Calculated properties

We ran rev-vdW-DF2 on the reaction Sc(Me-amd)Cp2(g) + 3 Al(C2H5)3(g) → Al3Sc(s) + 12/5 CpH(g) + 9 C2H4(g) + 2 HCN(g) + 29/5 H2(g) (Me-amd: N,N'-dimethylacetamidinate) (remark: this method missed its lab check, putting depositions too far uphill) and found that its ΔE_elec of reaction is 14.43 eV, its Gibbs reaction energy at 200 °C, all gases at 1 bar each is 3.02 eV, its Gibbs reaction energy at 300 °C, all gases at 1 bar each is 1.02 eV and its Gibbs reaction energy at 400 °C, all gases at 1 bar each is -0.96 eV.